DFT-r2SCAN gives the magnesium manganese tungsten nitride MgMnW3N5 [P6_3mc] a crystallographic density Dx of 11.67 g cm⁻³, an E_compound − E_competing phases of 72 meV/atom, an E_coh per atom of 5.98 eV atom⁻¹ and a total DOS at the Fermi energy of 0.14 per eV per atom.
DFT-r2SCAN predicts that BaPt2In2 intermetallic [I4/mmm] has a net magnetization of 0.00 Bohr magnetons per atom.
DFT-r2SCAN gives a H interstitial defect (H_i) in RhCu3Be4 intermetallic [P4/mmm] an Eb of one added H atom of -0.90 eV and an excess volume of the cell with one added H atom over the pristine cell of 3.8 Å^3.
DD-r2SCANH with spin-orbit coupling predicts that Ga3AsS3 [Pc] has a calculated E_gap of 3.06 eV.
r2SCAN+rVV10 gives SnSi2O6 [P-1] an E_f of -2.57 eV atom⁻¹.
DFT-r2SCAN gives the technetium aluminum silicide Tc2AlSi [Fm-3m] a crystallographic density Dx of 7.88 g cm⁻³, an E_compound − E_competing phases of 196 meV/atom, an E_coh per atom of 5.56 eV atom⁻¹ and a total DOS at the Fermi energy of 0.79 per eV per atom.
r2SCAN+U gives Rb2Ba4Mn5TeO18 [R-3m] a shear modulus μ of 60 GPa and a Young's modulus of 151 GPa.
optB86b-vdW gives Ga7Ge9Te8(0001) surface [R3m] a γ_surf of 0.16 J m⁻².
DFT-r2SCAN predicts that the neutral O vacancy (V_O) in silver gallium tantalum oxide Ag4GaTa3O12 [R-3] has a total magnetic moment change ΔM upon vacancy formation of -2.04 Bohr magnetons.
DFT-r2SCAN gives Mg8FeGa8Al7O32 [C2] (remark: the magnetic order is undecided) a largest atom-resolved magnetic moment of 3.90 Bohr magnetons, a saturation magnetization of 0.11 T and an energy by which FM order is favored over the best competing order of 0.0 meV per magnetic atom.
DFT-HSE06 gives β-Ca3N2 a calculated direct band gap of 1.84 eV. Experiment gives Ca3N2 (α, anti-bixbyite, Ia-3) a band gap of 1.55 eV.
DFT-r2SCAN predicts that the (01-15) surface of ZrNbFe3Rh intermetallic [R3m] has a γ_surf of 2.46 J m⁻².
DFT-HSE06 gives the beryllium molybdenum oxide BeMoO4 [I-4] a calculated E_gap of 5.55 eV.
DFT-r2SCAN predicts that Ni8Zn6Te [P4/mmm] has a shear modulus μ of 61 GPa and a Young's modulus of 162 GPa.
DFT-r2SCAN predicts that alpha-ZrSi has a bulk modulus of 149 GPa.
a learned potential, on slabs that it relaxed and DFT didn't predicts that Ba4Ti2O9 [P4/nmm] has a weighted surface energy ⟨γ⟩ from the Wulff construction (slabs optimised with an ML potential, not with DFT) of 0.70 J m⁻², a relative area of the predominant {hkl} family on the equilibrium crystal shape (ECS), from MLIP-optimized slabs without DFT reoptimization of 54 %, a Wulff shape flatness (MLIP-relaxed slabs, no DFT relaxation) of 2.17, an elongation of the Wulff polyhedron based on surface slabs relaxed by a machine-learned force field instead of DFT of 1 and an equilibrium morphology sphericity (slabs optimised by ML potential, not by DFT) of 0.79.